Mg$_{5}$In (P$\bar{6}$2m), -0.75% [0001] uniaxial strain / DFT (PBE) / unit cell dimension a: 5.570 Å / cell length c: 5.114 Å / volumetric mass density: 2.856 g/cc / nearest-neighbor distance averaged over all atoms: 3.160 Å / minimum first-shell distance around In: 3.161 Å / maximum first-shell In–neighbour separation r$_{max}$: 3.216 Å